formula, symmetry, functional, result
pyrite-type manganese ditelluride, "Pa-3, no. 205", HSE, calculated least direct gap 0.67 eV
Cs₂Cu₃F₁₂Sn, "R-3m, no. 166", r²SCAN, calculated least direct gap 1.29 eV
MoSCl, F-43m, HSE06+D3, calculated least direct gap 1.91 eV; density 5.01 g/cm³; energy above competing phases -25 meV/atom
CaPbSr, "R-3m, no. 166", HSE, calculated least direct gap 1.01 eV